Simulation summary

4H-SnS2, two-dimensional crystal, 2L | PBE+D3(BJ) | electron affinity (EA): 5.25 eV [lab value: SnS2 (P-3m1): electron affinity = 4.2 eV]
orthorhombic SnZn6La2Ge2 (space group Amm2) | PET-OMat-S (machine-learned potential) | bulk modulus K: 66 GPa